DFT results

[DFT-HSE06] W₂MoSe₆ in P3m1: theoretical band gap = 1.49 eV
[DFT-r2SCAN] SrCa2AuN in P4/mmm: volume = 23.9 Å³/atom
[r²SCAN shifted to the HSE06 gap] Li2UPuN4 in I-4m2: refractive index at long wavelengths = 2.87, electronic permittivity = 8.22, refractive index at 589 nm = 3.31, birefringence at long wavelengths = 0.079, birefringence at 589 nm = 0.178, onset of direct absorption at 1 per μm = 2.34 eV
[DFT-r2SCAN] Co₃Ir₂ in C2/m: elastic constant (C44) = 161 GPa, elastic constant (C55) = 80.0 GPa, elastic constant (C66) = 141 GPa, elastic constant (C15) = 41.5 GPa, elastic constant (C25) = 8.4 GPa, elastic constant (C35) = -14.8 GPa
[r²SCAN+rVV10] RbAuSe2S in C2/c: mean electron effective mass = 1.10 m_e
[DFT-r2SCAN] K₂Ti₂O₅ in C2/m: quadrupole coupling size (Ti) = 10.7 MHz, highest NQR line (Ti) = 2.30 MHz
[DFT-r2SCAN] BaLaF5 in C2/c: electrons per atom (filled shells, F 2p) = 5.7, band centre from the valence band top (filled shells, F 2p) = -0.96 eV
[DFT-r2SCAN] LaY₂Ag₂Al₇ in R3̄m: width of hyperbolic range = 0.00 eV, mean interband ε2 from 800 to 2500 nm = 29